In₄Al₂P₅Sb [P1, #1], Si_P center (site 5 of 5), 1 out of 10; PBEsol (remark: doubtful: the k-mesh, or the interpolation on it, may be too coarse); net spin magnetization integrated over the cell: 0.330 Bohr magnetons; maximum local spin moment: 0.070 Bohr magnetons
V4Rh4Co [I4/mmm], (001) surface, 3.6 Å film; HISS; work function Φ: 4.48 eV
Y₂Au₄ZnGa₃ [P4̄m2, #115], neutral v_Au center (site 3 of 3), 30-atom simulation cell; HSE06; DOS within ~0.4 eV of EF: 0.425 states/eV per atom
Ca₂Pd₆Ge₃ [P31m, #157]; HSE03; DOS within ~0.4 eV of EF: 0.387 states/eV per atom
K₂NaNbSe₄, thin (100)-oriented layer, film thickness ~12 Å, plane indexed on the ordered lattice; PBEsol; ionisation energy: 5.60 eV
Sn₃Ge₈Si [Pmm2, #25]; PBEsol; DOS within ~0.4 eV of EF: 0.091 states/eV per atom
Pt7Ag5 [P2/m], neutral Ag-on-Pt antisite (next to 5 Ag and 7 Pt), 24-atom cell, Pt-rich; HSE06 (remark: doubtful: it includes the strain energy of another functional's geometry); E_f: -0.19 eV
Sc₂BiSbO₈ (010) surface [Cmmm, #65], d_slab = 10.4 Å; HISS (remark: doubtful: it includes the strain energy of another functional's geometry); surface formation energy: 0.79 J/m^2
BaNi₃Zn₂ [P6/mmm, #191]; OFR2 (remark: doubtful: it includes the strain energy of another functional's geometry); heat of formation: -0.14 eV per atom
TaMoAs₂ (101̄0) surface [P3̄m1, #164], d_slab = 11.5 Å; HISS+SOC (remark: doubtful: it includes the strain energy of another functional's geometry); surface formation energy: 1.56 J/m^2
La₂Pd₄AuSb₃ [P4̄m2, #115], neutral Auᵢ center, 30-atom simulation cell; PBEsol; maximum displacement of a host atom from its unrelaxed position: 2.180 Å
WMoS4 [Pc]; rev-vdW-DF2; orientationally averaged effective hole mass (harmonic average): 0.722 m_e
CeCrS₃ (010) surface [Pnma, #62], d_slab = 5.6 Å; PET-OMat-S (machine-learned potential); surface formation energy: 0.77 J/m^2
Sb₃AsS₆ [Pmc2₁, #26]; r2SCAN+D3(BJ); heat of formation: -0.33 eV per atom
NbMo₂Pt [P4₂/mmc, #131], Re_Mo center, 1 out of 16; PBEsol; DOS within ~0.4 eV of EF: 1.076 states/eV per atom
Hf3ZrSe7Te [P3m1], Br substituting for Se (site 5 of 7), 1 in 21; PET-OMat-S (machine-learned potential) (remark: doubtful: it includes the strain energy of another functional's geometry); substitution energy E_sub: -0.07 eV